DFT results

Calculations on zirconium dodecaboride (space group Fm-3m, cubic) with DFT-PBEsol yield an electron-phonon-coupling-weighted log-average phonon energy of 23.9 meV, a λ_L (clean limit) of 38 nm, a ξ_clean of 362 nm, a relative spread of the superconducting gap Δ_k across the Fermi surface of 10 % and a λ⟨ω²⟩ of 1161 meV². Calculations on Nb₄C₃N (space group R-3m, rhombohedral) with DFT-PBEsol yield an electron-phonon-coupling-weighted log-average phonon energy of 22.1 meV, a λ_L (clean limit) of 45 nm, a ξ_clean of 25 nm, a relative spread of the superconducting gap Δ_k across the Fermi surface of 36 % and a λ⟨ω²⟩ of 1242 meV². With DFT (r2SCAN), we obtain for palladium ditelluride (space group Pnnm, orthorhombic) an electron-phonon-coupling-weighted log-average phonon energy of 9.2 meV, a defect-free London length λ_L with the r2SCAN functional of 61 nm, a r2SCAN superconducting coherence length in the clean limit of 393 nm, a Fermi-surface variation of the superconducting energy gap Δ calculated with r2SCAN of 46 % and a λ⟨ω²⟩ (r2SCAN) of 71 meV². Calculations on orthorhombic ruthenium diboride with DFT-PBEsol yield an electron-phonon-coupling-weighted log-average phonon energy of 30.4 meV, a λ_L (clean limit) of 65 nm, a ξ_clean of 1013 nm and a λ⟨ω²⟩ of 768 meV². Calculations on Nb₂Mo₂C₃ (space group C2/m, monoclinic) with DFT-PBEsol yield an electron-phonon-coupling-weighted log-average phonon energy of 25.6 meV, a λ_L (clean limit) of 60 nm, a ξ_clean of 63 nm, a relative spread of the superconducting gap Δ_k across the Fermi surface of 61 % and a λ⟨ω²⟩ of 957 meV². With DFT (r2SCAN), we obtain for ScAsS (space group P3m1, trigonal) (spin-orbit: if heavy) an electron-phonon-coupling-weighted log-average phonon energy of 23.8 meV, a r2SCAN London penetration depth λ_L in the clean limit, including any SOC correction of 106 nm, a ξ_0 (clean limit, r2SCAN + any SOC correction) of 355 nm, a r2SCAN Fermi-surface spread of the superconducting gap Δ_k, including any spin-orbit correction of 68 % and an electron–phonon coupling constant times mean square phonon energy (r2SCAN, including any spin–orbit correction) of 321 meV².